Measurements on unstrained BN (cubic, F-43m) find a band gap of 6.36 eV. hybrid DFT (HSE06) gives c-BN (-1% [001] uniaxial strain) a theoretical band gap E_g of 5.73 eV. DFT (r2SCAN) predicts that W3Ge (space group Pm-3n) has a lowest zone-center optical phonon frequency (negative if imaginary) of 103.8 cm⁻¹. vdW-DF-cx predicts that LaIrGe (space group I41md) (remark: doubtful: it includes the strain energy of another functional's geometry) has an E_f of -0.77 eV atom⁻¹. hybrid DFT (HSE06) predicts that Mn2CuGe (space group P4/mmm) (remark: doubtful: it relaxed to a cell whose proportions differ from the given one's by over 8%; without LO-TO splitting) has a maximum zone-center phonon frequency (no LO-TO splitting) of 225 cm⁻¹. hybrid DFT (HSE06) predicts that Rb2Li2CaZnSe4 (space group C222) (strained +1.12% in shear between [010] and [001]) has a theoretical lowest direct bandgap of 3.309 eV. PBEsol+SOC gives MgNb2Ni3 (space group P4/mmm) (under biaxial strain of +1.6% in the (001) plane, other dimensions fixed) a D(E) averaged from about 0.2 eV below to about 0.2 eV above E_F of 0.777 states/eV per atom. PET-OMat-S (machine-learned potential) gives GaBP2 (space group P-4m2) (remark: without LO-TO splitting) a maximum zone-center phonon frequency (no LO-TO splitting) of 661 cm⁻¹. PET-OMat-S (machine-learned potential) gives ordered Hg0.5Zn0.5Te (space group P-4m2) ((001) plane strained biaxially by -1.5%) an average volume per atom of 32.7 Å³ per atom. DFT-PBEsol gives BaAs2InS4 (space group I222) (in the BaAu2InS4 lattice) a theoretical band gap E_g of 0.00 eV. DFT (r2SCAN) predicts that ZrHf2W (space group P4/mmm) (on the lattice of ZrTi2W) has a theoretical band gap E_g of 0.00 eV. hybrid DFT (HSE06) gives Rb2PbI4 (space group C2/m) a lowest zone-center optical phonon frequency (negative if imaginary) of 31.24 cm⁻¹. WC gives LiCuGa2O4 (space group P-6m2) an E_f of -1.63 eV atom⁻¹.